Compound & Space group & System & Method & Remark & Result \\
\hline
SF6 adsorbed on hydroxylated rutile SnO2(110), with 4.7 terminal OH and 4.7 bridging OH per nm² & - & associative (non-dissociative) adsorption at 0.78 nm⁻² & HSE06-D3//r2SCAN+rVV10 & not checked against measurements; depends on the slab's thickness & binding energy to the surface (negative if bound) -0.27 eV \\
isolated neutral Li–Bi diatomic system & - & lowest-energy state found, with respect to the isolated atoms & scalar-relativistic PBE0 & not checked against measurements; lacks spin-orbit coupling, which matters here & V(r = 1.3 Å) 13.57 eV; V(r = 1.4 Å) 9.532 eV; V(r = 1.5 Å) 6.784 eV; V(r = 1.6 Å) 4.762 eV; V(r = 1.8 Å) 1.863 eV; V(r = 2 Å) 0.242 eV \\
hydroxyl-terminated α-Al2O3(0001) at a bridging OH coverage of 15.3 nm⁻² & - & surface O atom (bonded to 2 Al, and to Si of the adsorbate; 0.1 Å above the adsorbate-free surface's top heavy atom) beside the adsorbed product of the step O-H* + SiH2I2 → O-SiH2I* + HI, at a coverage of 0.73/nm² & r2SCAN on r2SCAN+rVV10 geometries & the product may have lower forms & O Bader charge (ground state) -1.64 e; final-state partial charge on O from Bader analysis, including the charge of the core hole -0.94 e \\
gas-phase reaction Si(CH3)3(N(C(CH3)(NCH3))(CH3)) → HMe-amd + Si(CH2)(CH3)2 & - & HMe-amd: N,N'-dimethylacetamidine & r2SCAN+rVV10//PBE0-D3(BJ) & the same calculation in ωB97M-V missed its lab check on main-group barriers; the saddle lies below the separated products & ΔH‡(298 K), single step 258.0 kJ/mol \\
Ir(111) with one fcc-bound O atom per four top-layer Ir atoms (2×2 periodicity) & - & C atom (in C2H5O; bonded to 2 H, O and C) of reacted Si(OEt)4 (split into C6H15O3Si (on Ir and O) and C2H5O (on Ir)), at a coverage of 0.98/nm² & r2SCAN ΔSCF on r2SCAN+rVV10 geometries & not checked against measurements; other products may be lower & core-level C 1s binding-energy shift (relative to C bonded to 2 H, O and C in gaseous Si(OEt)4, after adding the adsorbate-free surface's work function) -1.54 eV; initial-state part of the C 1s shift (relative to C bonded to 2 H, O and C in gaseous Si(OEt)4, after adding the adsorbate-free surface's work function) 1.02 eV; final-state (screening) part of the C 1s shift (relative to C bonded to 2 H, O and C in gaseous Si(OEt)4, after adding the adsorbate-free surface's work function) -2.56 eV \\
splitting of adsorbed C2H5 into adsorbed C2H4 and one hydrogen adatom on the nitrogen-terminated (10-11) plane of epsilon-phase TaN & - & - & RPBE//rev-vdW-DF2 & - & transition-state energy relative to the adsorbed reactant 0.31 eV \\
Au_Se in free-standing monolayer InSe & - & - & HSE & such sites, shapes and spins missed their lab check & total spin magnetisation (q = -1) 0.0 Bohr magnetons; d(Au–In) to the nearest neighbour at q = -1 2.57 angstrom; Bader charge of Au for the defect in charge state -1 -0.62 e \\
perovskite SrTiO3 with 1 Nb for Ti and 1 N for O in 8 formula units & - & lowest arrangement found, stress-free, space group P1, pseudocubic axes a ≤ b ≤ c, single domain at 0 K and fixed strain & DFT-LDA & the same calculation in r2SCAN+rVV10 missed its lab check; seems to include a switch that may be irreversible; the cell is polar, so this may be a frozen ferroelectric's response; omits the quantum motion that keeps real SrTiO3 non-polar & effective dielectric constant along the a axis over a ±1 MV/cm field range 200; a-axis polarisation induced by a field of 1 MV/cm in the less polarisable sense 10.55 μC/cm²; energy-storage density W at E = 1 MV/cm (E ∥ a, stiffer sense) 4.21 J/cm³; induced polarization P_ind (1 MV/cm, E ∥ a, softer sense) 24.76 μC/cm²; dielectric energy density under 1 MV/cm applied in the more polarizable sense along a 5.40 J/cm³ \\
amorphous HfO2 film surface with an areal OH density of 6.7/nm² & - & reaction O-H* + Hf(MeCp)2Me(OMe) → O-Hf(MeCp)2(OMe)* + CH4 (Hf(MeCp)2Me(OMe) = methoxo(methyl)bis(methylcyclopentadienyl)hafnium) at a full inhibitor layer of acetylacetone (enol) (bound by Hacac + OH* → C5H7O2* + H2O; 3.3 per nm²), less one molecule per cell,, 1.19 nm² supercell & optB88-vdW//r2SCAN+rVV10 & not checked against measurements; an unconfirmed saddle; one patch of a glass that a learned potential made & E_TS − E(separated reactants) 0.77 eV; activation barrier from the adsorbed state 1.89 eV; TS energy on the inhibited surface relative to that on the uninhibited surface, each at its best site 1.42 eV \\
amorphous indium gallium zinc oxide with an atomic ratio of In:Ga:Zn = 2:1:1 & - & hydroxyl's H at interstitial H (charge +1) & LAK on r2SCAN geometries & such values missed their lab check, which had only other elements; a learned potential made the glass; some sites aren't minima in HSE06; some sites include a lasting rearrangement of the glass & ²H nuclear quadrupole coupling constant C_Q (mean absolute value, 27 sites) 0.226 MHz; ²H C_Q magnitude (min. of 27 sites) 0.137 MHz; largest absolute ²H quadrupole coupling constant C_Q among 27 sites 0.300 MHz; SD (1σ) of abs(C_Q) for ²H over 27 sites 0.052 MHz; ²H quadrupole coupling e²qQ/h (C_Q), average magnitude over the 6 sites with the H-bearing O bonded to 2 In and 1 Zn 0.231 MHz; size of the quadrupole coupling C_Q of ²H (mean over the 7 sites where its O is bonded to 3 In) 0.259 MHz \\
H segregant at the N-terminated Ru(0001)/TiN(111) coincidence interface & - & areal solute density 1/1.01 nm⁻², commensurate 16:13 surface cells, θ = 13.9°, ε(TiN) = 0.3%, 0.3% & GGA-PBEsol & the same calculation in r2SCAN missed its lab check; an idealized interface, with no sites tried inside the TiN & Rice-Wang strengthening energy per solute atom (positive = strengthening, negative = embrittling), solute remaining on the Ru surface -0.94 eV \\
wz-AlN:Ca,Ti with 16.7% Ca and 16.7% Ti as percentages of all cation sites & - & (0001) layer biaxially strained by +3%, one Al32Ca8Ti8N48 quasirandom cell, no configurational averaging & r2SCAN+rVV10 & - & ECN(N) 3.5; average first-shell bond length of N 1.941 angstrom \\
clean Ru(0001) & - & reaction C5H7O2* + H2O → Hacac + OH* at a full inhibitor layer of acetylacetone (enol) (bound by Hacac → C5H7O2* + ½ H2; 2.5 per nm²), lateral cell area 1.57 nm², under 10 Pa of gas & transition-state theory on rev-vdW-DF2//r2SCAN+rVV10 & r2SCAN+rVV10 missed its lab check on layers' densities and losses; a higher saddle may lie on the way; the loss may only thin the layer & log10 of the net rate per site in s⁻¹ at 150 °C, ignoring competing reactions -2.6; log10 of the net rate per site in s⁻¹ at 250 °C, ignoring competing reactions -1.6; log10 of the net rate per site in s⁻¹ at 350 °C, ignoring competing reactions -1.2; log10 of the net rate per site in s⁻¹ at 450 °C, ignoring competing reactions -1.0 \\
gaseous ZrO(OH)2 & - & name: dihydroxooxozirconium & ωB97X-D3(BJ) & - & length of the shortest bond between central Zr and ligand O 1.748 angstrom; longest Zr–O distance from the central atom to a ligand 1.977 angstrom; smallest O–Zr–O bond angle 116 °; largest angle subtended at Zr by two O atoms 120 ° \\
gas-phase dissociative ionization e⁻ + NHiPr → NiPr⁺ (rearranged) + H + 2 e⁻ & - & parent molecule: isopropylaminyl radical & PBE0-D3(BJ)//ωB97X-D3(BJ) & not checked against measurements & thermochemical threshold E_th(0 K) 9.90 eV \\
amorphous SiO2 with 4.1 OH per nm² & - & C atom (in a molecule with no bond to the surface; bonded to 2 H and 2 C; 0.9 Å below the adsorbate-free surface's top heavy atom) of intact adsorbed HexSH, coverage 0.69 per nm² & r2SCAN on r2SCAN+rVV10 geometries & one small patch, and a learned potential made the glass; the surface is metastable, as it has a lower form & C Bader charge (ground state) 0.01 e; final-state partial charge on C from Bader analysis, including the charge of the core hole -1.07 e; adsorbate Bader electron gain in the core-hole state (overstates charge transfer) 0.08 \\
near-interfacial regular Si-O bond in model 2 of the amorphous SiO2/InGaZnO4 stack, both layers being amorphous & - & 0.8 Å into the amorphous SiO2 from interface 2, total charge 0, reaction: Si-O + H2O → Si-OH + H-O & r2SCAN+rVV10 + transition-state theory with a kT/h prefactor & one path at one site in one model; an end point may not be fully relaxed; more than one step, with one saddle converged; not checked against measurements & lg(k_f/s⁻¹), ZPE-corrected, at 125 °C -0.8; lg(k_f/s⁻¹), ZPE-corrected, at 400 °C 5.0 \\
gaseous TiF2(OH)⁺ & - & cation of: difluoro(hydroxo)titanium & ωB97M-V//ωB97X-D3(BJ) & - & multiplicity of the electronic ground state 1 \\
amorphous In-Ga-Zn oxide (In:Ga:Zn = 1:1:2) & - & metal with a share of the trapped electrons at an O vacancy holding one H (charge -1; with two electrons trapped on metals) & r2SCAN ΔSCF & not checked against measurements; a learned potential made the glass; without the cell's charged background, about 0.2 eV higher per unit of positive charge; most sites may ionize in a larger cell; some sites include a lasting rearrangement of the glass; most sites are probably less stable than at charge +1 & mean Zn 2p core-level binding-energy shift over 6 Zn sites (relative to the Zn mean in the defect-free film) -0.09 eV; lowest shift in Zn 2p core-electron binding energy (ΔCEBE) among 6 zinc sites, measured from the zinc mean in the defect-free film -0.37 eV; highest zinc 2p binding-energy shift among the 6 sites occupied by zinc, with that element's mean in the defect-free film taken as zero 0.12 eV \\
amorphous indium gallium zinc oxide with an atomic ratio of In:Ga:Zn = 1:1:4 & - & O atom (of a hydroxyl; neighbours Zn at 2.01 Å (which has 5 O), Zn at 2.05 Å (4 O), Zn at 2.12 Å (5 O); H at 0.976 Å; 0.98 Å from the defect) at an O vacancy holding two H (charge +2; as one H on metal and a hydroxyl; the missing O was bonded to 4 Zn; nearest metals Zn at 2.0 Å, Zn at 2.3 Å, Zn at 2.3 Å, Zn at 2.3 Å and Zn at 3.5 Å) & r²SCAN & such values missed their lab check; a learned potential made the glass & ¹⁷O quadrupole coupling constant (C_Q) -5.85 MHz; asymmetry parameter η of the electric field gradient tensor 0.40 \\
4H-SiC(0001) surface with one OH bonded to each topmost Si atom & - & surface O atom (bonded to H and Si, and to Hf of the adsorbate; donating an H bond to O; level with the adsorbate-free surface's top heavy atom; one of 3 alike) beside intact adsorbed HfI4, at a coverage of 1.02/nm² & HSE06 ΔSCF on r2SCAN+rVV10 geometries & its lab check passed, but had no case like this; an idealized termination & O 1s core ionization energy (relative to the vacuum level of the surface with no adsorbate, calibrated using one experimental peak) 537.27 eV \\
the aqueous cleavage of the Si-C bond of SiF3-CH3 (a cluster model of a low-k organosilicate) by acid hydrolysis with H3O⁺ & - & 4 further explicit waters, etchant at 1 mol/L, an alternative to the lowest path found, associative path & ωB97M-V/SMD//B3LYP-D4 & this method missed its lab check; probably too high, as the hydronium must stay beside the bond & ΔG‡(25 °C, largest rise from reactants or any earlier minimum) 174.9 kJ/mol \\
amorphous In-Zn oxide (In:Zn = 1:3) & - & O atom (bonded to 2 In and 2 Zn; 3.42 Å from the defect) at an O vacancy (charge +2; the missing O was bonded to 1 In and 3 Zn; nearest metals In at 2.1 Å, Zn at 2.3 Å, Zn at 2.7 Å, Zn at 3.1 Å and Zn at 3.2 Å) & HSE06 on r2SCAN geometries & such values missed their lab check; a learned potential made the glass & ¹⁷O quadrupole coupling constant (C_Q) -1.73 MHz \\
ZnEt2 adsorbed on a free monolayer of MoS2, with one top S in 16 missing & - & coverage 0.72 per nm², intact & r2SCAN+rVV10 & - & deformation energy of the surface 0.00 eV; adsorbate deformation energy 0.02 eV; adsorbate-slab interaction energy, excluding deformation energies -0.63 eV; E_ads,nl (nonlocal dispersion part of the adsorption energy) -0.41 eV \\
(110)-oriented silicon in which every top surface atom carries one H atom & - & etch step (*Si)(*SiH)2Si(OH) + H2O(g) → (*SiH)2Si(OH)2 + *SiH (H2O breaking the Si-Si back bond), 1.25 nm² surface cell & HSE06-D3(BJ)//r2SCAN+rVV10 with a ωB97M-V cluster correction & r2SCAN+rVV10 missed its lab check on barriers & activation energy from the adsorbed state 1.47 eV; relative TS energy (separated reactants = 0) 1.13 eV; reverse barrier height 1.67 eV \\
Cu(C3H3O4)(H2O)4⁺ (aq) & - & square pyramidal, doublet, ligand bound by 1 carboxyl O, protonated at carboxyl O; ligand, in any protonation state: malonate & B3LYP-D4/C-PCM with no outer waters & - & distance from the Cu center to the coordinated carboxyl oxygen 1.948 angstrom; d_min(Cu–OH2) 2.004 angstrom; length of the longest copper–water bond 2.262 angstrom \\
wurtzite AlN & - & H–vacancy complex (H_i–Va_Al), charge +1, spin 3/2, about Cs symmetry, nucleus: Al with 4 N at 1.87 to 1.88 Å, 1.88 Å from the atom with the most spin, mean of 2 alike, the lower in isotropic coupling's size of 2 such & DD-PBE0 on HSE06 geometries & a state with opposed spins is lower; the ground state is unsure; the sign means little, as η is near 1 & e²qQ/h of ²⁷Al -3.17 MHz \\
rutile GeO2 & P4_2/mnm & As on the Ge site (As_Ge), charge -1, atom: As with 6 O at 2.02 to 2.03 Å, part of the defect & r2SCAN ΔSCF & such values missed their lab check & ΔE_B(As 3d) relative to As_Ge (q = +1) -2.97 eV; As 3d initial-state CLS vs. As_Ge (q = +1) -3.22 eV; final-state relaxation contribution to the As 3d BE shift (reference: As on the Ge sublattice at charge +1) 0.25 eV \\
gas-phase reaction SiCl3(SH) → SiCl3 + SH & - & - & a collision-limit estimate on r2SCAN-D4//PBE0-D3(BJ) & not checked against measurements & maximum possible log10 k∞ at 200 °C, k∞ in s⁻¹ -21.4; maximum possible log10 k∞ at 300 °C, k∞ in s⁻¹ -14.6; maximum possible log10 k∞ at 400 °C, k∞ in s⁻¹ -9.8 \\
a regular O atom near the interface of amorphous HfO2 on amorphous InGaZn4O7 & - & 0.9 Å into the amorphous InGaZn4O7 from interface 2, total charge +1, reaction: O-H → H on another O, sought towards the channel's middle & r2SCAN + transition-state theory with a kT/h prefactor & one path at one site in one model; not checked against measurements & log10 of the reverse-reaction rate per second with zero-point vibrational energy correction, 125 °C 8.5; log10 of the reverse-reaction rate per second with zero-point vibrational energy correction, 400 °C 10.5 \\
gas-phase reaction Mo(NtBu)2(StBu)2 + NH3 → Mo(NtBu)2(NH2)(StBu) + tBuSH & - & - & transition-state theory on r2SCAN-D4//PBE0-D3(BJ) & not checked against measurements; the barrier from the reactants' complex may be much higher & log10 of the rate per molecule in s⁻¹ at a co-reactant partial pressure of 100 Pa and 200 °C -7.6; log10 of the rate per molecule in s⁻¹ at a co-reactant partial pressure of 100 Pa and 300 °C -5.8; log10 of the rate per molecule in s⁻¹ at a co-reactant partial pressure of 100 Pa and 400 °C -4.6 \\
third intermediate in the aqueous cleavage of the Si-N bond of SiF3-NH2 (a cluster model of silicon nitride) by water & - & 3 further explicit waters, in pure water, associative path; at this point: adduct & ωB97M-V/SMD//B3LYP-D4 & - & bond order (Wiberg) of the Si–N linkage to the departing fragment 0.44; IAO partial charge of the central Si 2.02 e; q_IAO(leaving N) -0.78 e; Wiberg bond order of the new Si–O bond 0.75 \\